Simulation summary

Formula	Symmetry	System	Functional	Remark	Result
Ba2Ag4InSn3	P-4m2	neutral Sn vacancy (5-fold site), 30-atom cell	r2SCAN meta-GGA	-	mean radial shift ⟨Δr⟩ of the defect's first neighbours (negative if inward) -0.106 Å; maximum host-atom displacement 0.247 Å
tantalum diboride (TaB$_2$)	P-3m1	yttrium incorporated on the tantalum sublattice (Y$_{Ta}$), 1 out of 18	SCAN+rVV10	doubtful: it includes the strain energy of another functional's geometry	ΔE$_{sub}$ -0.5 eV
AuAg$_3$In$_2$	P3m1	mercury incorporated on the silver sublattice (Hg$_{Ag}$) (site 4 of 6), 1 out of 24	HSE06 hybrid DFT	-	ΔE$_{sub}$ 0.0 eV
Ba$_3$Zn$_4$Ge$_2$(110) slab	C2/m	4.1-Å-thick slab	DFT (PBEsol)	-	workfunction 1.9 eV
Ba$_3$Al$_4$	Immm	-	HSE06 hybrid DFT	-	DOS near E$_F$ (about ±0.2 eV) 0.772 states/eV per atom
PtAg$_5$	P4/mmm	neutral missing platinum atom (V$_{Pt}$), calculated in a cell of 24 atoms	DFT-LDA	-	DOS near E$_F$ (about ±0.4 eV) 0.355 states/eV per atom
CrMn$_2$Si	P4/mmm	-	MACE-MPA-0 (machine-learned potential)	-	V/N 11 Å³/atom
Fe$_2$CoPt$_3$	P4/mmm	nickel incorporated on the iron sublattice (Ni$_{Fe}$) (site 2 of 2), 12.5% Ni doping	DFT-LDA	-	DOS near E$_F$ (about ±0.4 eV) 1.113 states/eV per atom; spin polarisation of the electronic states near the Fermi level -40.55 %; net μ$_{spin}$ per cell 32.09 μ_B; largest local magnetic moment (spin contribution) 2.988 μ_B
NbW$_3$Se$_4$Te$_4$	Pm	neutral missing tellurium atom (V$_{Te}$) (site 2 of 4), relative to the pure elements, supercell of 24 atoms	rVV10	-	defect formation enthalpy ΔH$_f$ 2.5 eV
Ti$_2$AlSn	P4/mmm	-	MS-PBEl	-	DOS near E$_F$ (about ±0.4 eV) 0.685 states/eV per atom
In4Ga2AlAs7	Cm	neutral Ga vacancy (site 1 of 2), 42-atom cell, from the pure elements	r2SCAN meta-GGA	-	defect formation enthalpy ΔH$_f$ 3.5 eV
IrPd2Te6	P-31m	(10-10) surface, 18.5 Å film	HISS	-	workfunction 5.0 eV
Nb$_2$Rh$_2$InSb	I-42d	neutral rhodium-on-indium antisite defect (Rh$_{In}$), relative to the pure elements, supercell of 24 atoms	DFT (PBEsol)	doubtful	defect formation enthalpy ΔH$_f$ 2.7 eV
Y$_5$Ge$_6$	Cmmm	tin incorporated on the germanium sublattice (Sn$_{Ge}$) (9-fold site), 1 out of 18	r2SCAN meta-GGA	-	DOS near E$_F$ (about ±0.4 eV) 0.417 states/eV per atom
MgHf$_2$C	R3m	-	MS0	-	DOS near E$_F$ (about ±0.4 eV) 0.589 states/eV per atom
ThFe2Ge2	I4/mmm	neutral Th vacancy, 25-atom cell	SG4	-	DOS near E$_F$ (about ±0.4 eV) 0.969 states/eV per atom